According to r2SCAN+rVV10, an unsupported 6-cation-layer (111) slab cleaved from ferroelectric o-Hf0.5Zr0.5O2 (Pca21) (2 OH⁻ attached to the positive polar surface and 2 H⁺ to the negative one per 91 Å², 1×2 in-plane supercell, polar c axis, Hf planes alternating with Zr planes) (remark: not checked against measurements) has a surface stress along the cell's 7.14 Å edge (positive if tensile) of 5.43 N/m, a surface stress perpendicular to the cell's 7.14 Å edge (positive if tensile) of 2.99 N/m and a magnitude of the shear surface stress along the cell's 7.14 Å edge of 0.14 N/m.